First-principles data

DFT-r2SCAN run on orthorhombic CsAgBr₂ in Cmcm, (0 0 1) surface finished: surface energy = 0.1 J/m2
DFT-r2SCAN run on tetragonal RhB in I4₁md, (1 1 6) surface finished: surface energy = 1.6 J/m2
DFT-r2SCAN run on trigonal Cr₂Mn₃H₅ in P3̄m1, (101̄3) surface finished: surface energy = 1.5 J/m2
DFT-r2SCAN run on hexagonal Y₂PtAs₂ in P6₃/mmc, (112̄8) surface finished: surface energy = 1.1 J/m2